Calculated properties

When the (110) surface of Zr2CuSi4 (Cmcm) (ending in Zr over Si, Si and Cu) is calculated with DFT-r2SCAN, the perpendicular relaxation of the outermost zirconium atoms away from the slab's central plane is -0.18 angstrom.